crystal; symmetry; system; functional; remark; result
rhombohedral Mo₃NbTa₂; R3̄m, No. 166; -; HISS; -; near-Fermi-level density of states (DOS, window half-width ≈ 0.4 eV) 0.446 states/eV per atom
tetragonal ZnMnZr₂; P4/mmm, No. 123; -; r²SCAN; -; near-Fermi-level density of states (DOS, window half-width ≈ 0.4 eV) 0.656 states/eV per atom
cubic discandium carbide (Sc₂C); Fd3̄m, No. 227; -; GGA-PBEsol; -; near-Fermi-level density of states (DOS, window half-width ≈ 0.4 eV) 0.799 states/eV per atom
L11 AgPt; -; -; r²SCAN; -; near-Fermi-level density of states (DOS, window half-width ≈ 0.4 eV) 0.395 states/eV per atom
rhombohedral AlNiCoTa; R3̄m, No. 166; (2+2) SL; PBEsol+SOC; -; "near-Fermi-level density of states (DOS, window half-width ≈ 0.4 eV) 0.756 states/eV per atom; highest spin moment of any atom 0.503 μ_B; maximum absolute m_orb over all atomic sites 0.028 μ_B"
orthorhombic ordered GeAs₀.₅P₀.₅; Amm2, No. 38; (3+3) SL; SOGGA; doubtful: the k-mesh, or the interpolation on it, may be too coarse; near-Fermi-level density of states (DOS, window half-width ≈ 0.4 eV) 0.241 states/eV per atom
hexagonal ordered TiSe₀.₅S₀.₅; P6̄m2, No. 187; (1+1) SL; r2SCAN+rVV10; -; near-Fermi-level density of states (DOS, window half-width ≈ 0.4 eV) 0.608 states/eV per atom
Ta2SiGe3; Amm2; -; BEEF-vdW; -; near-Fermi-level density of states (DOS, window half-width ≈ 0.4 eV) 0.284 states/eV per atom
monoclinic CoSrBaGe; Pm, No. 6; (1+1) SL; r²SCAN; -; near-Fermi-level density of states (DOS, window half-width ≈ 0.4 eV) 1.056 states/eV per atom
monoclinic Ga₂Zr₆CN; C2/m, No. 12; (1+1) SL; HSE; -; near-Fermi-level density of states (DOS, window half-width ≈ 0.4 eV) 0.446 states/eV per atom
cubic CoCr₂; Fd3̄m, No. 227; -; HSE; -; near-Fermi-level density of states (DOS, window half-width ≈ 0.4 eV) 0.560 states/eV per atom
orthorhombic Nb₂ScHf; Cmm2, No. 35; -; optB86b-vdW; -; near-Fermi-level density of states (DOS, window half-width ≈ 0.4 eV) 1.526 states/eV per atom
rhombohedral ordered Ta₀.₅Nb₀.₅S₂; R3m, No. 160; (2+2) SL; rVV10; -; near-Fermi-level density of states (DOS, window half-width ≈ 0.4 eV) 0.576 states/eV per atom
tetragonal Fe₂CoMn; P4/mmm, No. 123; (2+2) SL; GGA-PBEsol; -; "near-Fermi-level density of states (DOS, window half-width ≈ 0.4 eV) 1.157 states/eV per atom; electron spin polarization in an energy window around E_F 6.07 %; highest spin moment of any atom 2.689 μ_B"
hexagonal Ni₃Nb; P6₃/mmc, No. 194; -; WC; -; near-Fermi-level density of states (DOS, window half-width ≈ 0.4 eV) 0.607 states/eV per atom
orthorhombic CuNi₃; Imm2, No. 44; -; r2SCAN-L; -; "near-Fermi-level density of states (DOS, window half-width ≈ 0.4 eV) 1.204 states/eV per atom; electron spin polarization in an energy window around E_F -60.64 %; highest spin moment of any atom 0.550 μ_B"